First-principles data

Crystal, Case, Functional, Remark, log10 of the uptake rate ratio of W(110) to Si3N4 at 250 °C, log10 of the uptake rate ratio of W(110) to Si3N4 at 350 °C
bare W(110) versus amorphous Si3N4 with 4.3 NH2 and 4.3 NH per nm², "initial uptake of Hf(NO3)4 after the inhibitor aniline (100 Pa; a full layer wherever it stays), precursor at 10 Pa", transition-state theory on rev-vdW-DF2//r2SCAN+rVV10 (no better than guessing on published processes), "this method missed its lab check on sticking probabilities; first steps on ideal surfaces, not a film's selectivity; one patch of a glass that a learned potential made; the slab has a lower form; this approach missed its lab check on selectivity; uptake on Si3N4 may be too high; uptake on W(110) is rough", 2.7, 3.4